{"compound": "SrLi4CTe", "space_group": "#160", "system": "under an applied pressure of 9 GPa", "method": "PW91", "remark": "doubtful: the gap is so narrow that the bands may be crossed or inverted", "calculated band gap [eV]": 0.08}
{"compound": "YSc2InN4", "space_group": "#139", "method": "HSEsol", "calculated band gap [eV]": 1.59}
{"compound": "La2RuCuSb4", "space_group": "P-4m2", "system": "+1% biaxial strain in the (100) plane, other dimensions held", "method": "PBE", "calculated band gap [eV]": 0.00}
{"compound": "T′-phase praseodymium cuprate", "system": "(001)-plane biaxial strain: +0.8%", "method": "PBE", "calculated band gap [eV]": 0.00}